DFT results

- Ag2VPO6 (C2/m, no. 12), +1% (010) biaxial strain: DFT-PBEsol lowest Γ-point phonon frequency excluding acoustic modes (imaginary reported as negative) 13.42 cm-1, direction-averaged optical dielectric constant 5.233, direction-averaged n(0) 2.288
- TaRuPtCu (Pmmm, no. 47): DFT-r2SCAN total EPC strength λ 0.107, electron mean free path (EMFP) at 300 K 31.42 nm
- LaCo2Si (R-3m): DFT-PBEsol formation energy -0.5 eV atom⁻¹
- Li2Sc2Se3Te (C2): DFT-r2SCAN (remark: without LO-TO splitting) ω_max(Γ) 314 cm-1
- PbCdSTe (P3m1, no. 156): PET-OMAD-S (machine-learned potential) lowest Γ-point phonon frequency excluding acoustic modes (imaginary reported as negative) 14.19 cm-1
- ordered Hf0.5Zr0.5Mo (Fm-3m, no. 225): DFT-PBEsol cell volume per atom 18 Å³ per atom
- Al6Si5 (R-3c, no. 167), -2.4% (0001) biaxial strain: r²SCAN+D3(BJ)-ATM theoretical smallest direct gap 1.014 eV
- CuO (F-43m), +2.4% uniaxial strain along [110]: DFT-PBEsol lowest Γ-point phonon frequency excluding acoustic modes (imaginary reported as negative) 320.8 cm-1